DFT results

Formula	System	Functional	Remark	Result
reaction Ru(hfac)2(CO)2* → Ru(hfac)(CO)2* + hfac* on Ru(0001) precovered with 3.8 CO per nm²	1.59 nm² cell, hfac: hexafluoroacetylacetonate	rev-vdW-DF2	this method missed its lab check on clean surfaces' barriers; a lower path may have been missed; DFT didn't follow the whole path; an earlier saddle may be higher	reaction barrier measured from the adsorbed reactant 0.63 eV; transition-state level on the energy profile, with the gas-phase reactant as zero -2.32 eV
elementary step HCOOH(ad) → HCOO(ad) + H(ad) on acac-modified Rh(211) (ligand density 1.7 nm⁻²)	1.78 nm² cell, acac: acetylacetonate	optB88-vdW//rev-vdW-DF2	the same calculation in rev-vdW-DF2 missed its lab check on clean surfaces' barriers	reaction barrier measured from the adsorbed reactant 0.30 eV; reverse barrier referenced to the products adsorbed separately 1.18 eV
reaction MoCp2Cl2* → MoCp2Cl* + Cl* on Mo(110) precovered with 24.0 B per nm²	surface cell area 1.75 nm²	rev-vdW-DF2	this method missed its lab check on clean surfaces' barriers; the search may have missed a lower arrangement of the layer	reaction barrier measured from the adsorbed reactant 0.38 eV; transition-state level on the energy profile, with the gas-phase reactant as zero -1.63 eV
WCl* dissociation to W* + Cl* on Si-terminated tetragonal WSi2(112) at a preadsorbed Si density of 12.1 nm⁻²	surface cell area 1.24 nm²	RPBE//rev-vdW-DF2	the surface itself rearranges	reaction barrier measured from the adsorbed reactant 0.41 eV; change in apparent activation energy relative to the clean surface, both measured from the gas phase -0.34 eV
dissociation of adsorbed SiHCl into adsorbed SiH and Cl on the Co/Si-terminated CoSi2(110) surface	-	rev-vdW-DF2	this method missed its lab check	reaction barrier measured from the adsorbed reactant 0.28 eV
the reaction AlClF* → AlF* + Cl* on Al-terminated Ni2Al3(10-11)	-	rev-vdW-DF2	this method missed its lab check	reaction barrier measured from the adsorbed reactant 0.25 eV
reaction Cu(iPr-amd)* → Cu* + iPr-amd* on Al/Cu-terminated η2-CuAl(001) (axes b < c < a)	iPr-amd: N,N'-diisopropylacetamidinate	rev-vdW-DF2	this method missed its lab check	reaction barrier measured from the adsorbed reactant 0.81 eV; transition-state level on the energy profile, with the gas-phase reactant as zero -3.48 eV
the reaction Al(N(CH3)2)2(Cp)* → Al(N(CH3)2)2* + (Cp)* on Al/Ru-terminated RuAl(110)	-	optB88-vdW//rev-vdW-DF2	the same calculation in rev-vdW-DF2 missed its lab check; an adsorbate's ring lies on the surface, and has nearly left its metal	reaction barrier measured from the adsorbed reactant 0.78 eV
Pt(111): cyclo[C(CH2O)CHCHCHCH]* → cyclo[C(CH2)CHCHCHCH]* + O*	-	r²SCAN+rVV10//rev-vdW-DF2	the same calculation in rev-vdW-DF2 missed its lab check	reaction barrier measured from the adsorbed reactant 0.99 eV
the reaction Ta(CH3)(NH)Cl* → Ta(NH)Cl* + CH3* on N-terminated ε-TaN(10-11)	-	RPBE//rev-vdW-DF2	-	reaction barrier measured from the adsorbed reactant 0.71 eV
formation of CH3CH(CH3)O* and SiI* from SiIOCH(CH3)2* on (021)-oriented C49-TiSi2 with silicon termination (axis convention a < c < b)	-	r²SCAN+rVV10//rev-vdW-DF2	the same calculation in rev-vdW-DF2 missed its lab check	reaction barrier measured from the adsorbed reactant 0.45 eV
SiHBr3* dissociation to SiHBr2* + Br* over Si-terminated HfSi(210) (lattice constants b < c < a)	-	RPBE//rev-vdW-DF2	the barrier may be too low, as DFT didn't follow the whole path; it probably has a faster way to split	reaction barrier measured from the adsorbed reactant 0.03 eV; transition-state level on the energy profile, with the gas-phase reactant as zero -0.74 eV
reaction Ni(CH2CHCH2)(Cp)* → Ni(cyclo[CCHCHCHCH])(CH2CHCH2)* + H* on Ni/Si-terminated NiSi(111) precovered with 1.9 (Cp) per nm²	surface cell area 1.54 nm²	RPBE//rev-vdW-DF2	-	reaction barrier measured from the adsorbed reactant 1.36 eV; transition-state level on the energy profile, with the gas-phase reactant as zero 1.14 eV
AlH(CH3)2* dissociation to Al(CH3)2* and H* on the Al/Ir-terminated IrAl(110) surface at a preadsorbed CH3 coverage of 7.8 nm⁻²	surface cell area 1.02 nm²	rev-vdW-DF2	this method missed its lab check on clean surfaces' barriers; an adsorbed state may be short-lived; the surface itself rearranges; the layer rearranges into a higher form than its reference, and a lower one may exist	reaction barrier measured from the adsorbed reactant 0.84 eV; reverse barrier referenced to the products adsorbed separately 1.35 eV
SiF2CH3* scission to SiFCH3* + F* on Si-terminated ZrSi2 (021) (axis convention c < a < b)	-	rev-vdW-DF2	this method missed its lab check	reaction barrier measured from the adsorbed reactant 1.06 eV
reaction Cu(P(CH3)3)(Cp)* → Cu(Cp)* + P(CH3)3* on Al-terminated θ-CuAl2(001) precovered with 6.0 C2H5 per nm²	surface cell area 1.83 nm²	RPBE//rev-vdW-DF2	the surface itself rearranges; it may split as it lands; the layer rearranges into a higher form than its reference, and a lower one may exist; the search may have missed a lower arrangement of the layer; getting through the layer probably has a higher barrier; the reactant is unbound in this method, so this means little	reaction barrier measured from the adsorbed reactant 3.31 eV
reaction Ti(HCl)(NH2)CpCl* → Ti(NH2)CpCl* + HCl* on N/Ti-terminated TiN(100)	-	RPBE//rev-vdW-DF2	close to its periodic image, so may depend on the cell's size; a reactant or product has no intact minimum; the top lies below the separated reactants or products	reaction barrier measured from the adsorbed reactant -0.01 eV
reaction SiH3Cl* → SiH2Cl* + H* on Si-terminated tetragonal MoSi2(112) precovered with 3.6 (Cp) per nm²	surface cell area 1.65 nm²	RPBE//rev-vdW-DF2	the layer rearranges into a higher form than its reference, and a lower one may exist; the search may have missed a lower arrangement of the layer; the reactant is unbound in this method, so this means little	reaction barrier measured from the adsorbed reactant 1.38 eV
the reaction CH3NCH* → CH2NCH* + H* on Si-terminated IrSi(011) (axes b < a < c) precovered with 7.6 Si per nm²	1.57 nm² cell	r²SCAN+rVV10//rev-vdW-DF2	the same calculation in rev-vdW-DF2 missed its lab check on clean surfaces' barriers; the surface itself rearranges	reaction barrier measured from the adsorbed reactant 1.16 eV; reverse barrier referenced to the products adsorbed separately 0.84 eV; change in apparent activation energy relative to the clean surface, both measured from the gas phase -1.28 eV
the reaction CH3OH* → CH2OH* + H* on Si/Ti-terminated Ti5Si3(0001)	-	rev-vdW-DF2	this method missed its lab check; the program warned about an electronic state	reaction barrier measured from the adsorbed reactant 0.66 eV; transition-state level on the energy profile, with the gas-phase reactant as zero -0.41 eV
bond-breaking step AlCl3* → AlCl2* + chlorine adatom on iridium (111) with a preadsorbed AlCl density of 4.8 nm⁻²	surface cell area 1.03 nm²	rev-vdW-DF2	this method missed its lab check on clean surfaces' barriers; an adsorbed state may be short-lived	reaction barrier measured from the adsorbed reactant 0.34 eV
H–N bond scission of NH* to H* + N* over the Al termination of NiAl(100)	-	RPBE//rev-vdW-DF2	-	reaction barrier measured from the adsorbed reactant 1.73 eV
decomposition of Si3H8* to SiH3SiH2* + SiH3* on Si-terminated NiSi2(111) with an overlayer of 15.6 Si atoms nm⁻²	surface cell area 1.15 nm²	optB88-vdW//rev-vdW-DF2	the same calculation in rev-vdW-DF2 missed its lab check on clean surfaces' barriers	reaction barrier measured from the adsorbed reactant 1.15 eV; transition-state level on the energy profile, with the gas-phase reactant as zero 0.61 eV; change in apparent activation energy relative to the clean surface, both measured from the gas phase 0.30 eV
step SiH3Cl* → SiH3* + Cl* on Cl-precovered CoSi(100) (Co/Si termination, 8.5 Cl nm⁻²)	surface cell area 1.17 nm²	optB88-vdW//rev-vdW-DF2	the same calculation in rev-vdW-DF2 missed its lab check on clean surfaces' barriers; the surface itself rearranges; an adsorbed state may be short-lived; the saddle has no imaginary mode on a rigid slab; the layer rearranges into a higher form than its reference, and a lower one may exist	reaction barrier measured from the adsorbed reactant 3.68 eV